Q: What does ωB97M-V//ωB97X-D3(BJ) give for gaseous B(OEt)2 (name: diethoxoboron)?
A: The B 2p share of the orbital emptied by vertical ionization is 40 %, the B 2s share of the orbital emptied by vertical ionization is 31 %, the O 2p share of the orbital emptied by vertical ionization is 13 %, the C 2p share of the orbital emptied by vertical ionization is 6 %, the share of the orbital emptied by vertical ionization that lies outside the free atoms' occupied shells is 6 % and the root-mean-square radius of the orbital emptied by vertical ionization is 1.5 Å.

Task: estimate the ωB97M-V//ωB97X-D3(BJ) result for gaseous BH(NH3) (name: amminehydridoboron) (remark: a ground state's spin is unsure).
Answer: B 2p share of the orbital emptied by vertical ionization 50 %, B 2s share of the orbital emptied by vertical ionization 34 %, H 1s share of the orbital emptied by vertical ionization 7 %, share of the orbital emptied by vertical ionization that lies outside the free atoms' occupied shells 6 % and root-mean-square radius of the orbital emptied by vertical ionization 1.5 Å